crystal; theory; remark; harmonic free energy of adsorption at 10 Pa and 200 °C [eV]; harmonic free energy of adsorption at 10 Pa and 300 °C [eV]; harmonic free energy of adsorption at 10 Pa and 400 °C [eV]
F adatom on Mo(111); optB88-vdW//rev-vdW-DF2; the same calculation in rev-vdW-DF2 missed its lab check on binding energies; -4.39; -4.19; -3.99